Computed values

DFT (r2SCAN) run on monoclinic lanthanum cobalt germanide (La3Co2Ge4) (C2/m) finished: nearest neighbours (Co–Ge) = 2.34 Å, nearest neighbours (La–Co) = 3.07 Å, nearest neighbours (La–Ge) = 3.17 Å